DFT results

CsHS2O7 [P-1], (001) surface by r2SCAN+rVV10 => surface energy per unit area 0.16 J m⁻²
V6NiGa [Pm-3], (211) facet by DFT (r2SCAN) => surface energy per unit area 2.47 J m⁻²
Zr2Co2In [P4/mbm], (111) facet by DFT (r2SCAN) => surface energy per unit area 1.88 J m⁻²
Al2BiSb [I-42d], (110) surface by r2SCAN+rVV10 => surface energy per unit area 0.67 J m⁻²
RuTaO4 [I41md], (110) facet by DFT (r2SCAN) => surface energy per unit area 1.53 J m⁻²
PdGa2 [Fm-3m], (311) facet by DFT (r2SCAN) => surface energy per unit area 0.93 J m⁻²
GdCo2Ni2B [Cmm2], (021) facet by DFT (r2SCAN) => surface energy per unit area 2.04 J m⁻²
ThCo2Sn2 [P4/nmm], (112) facet by DFT (r2SCAN) => surface energy per unit area 1.23 J m⁻²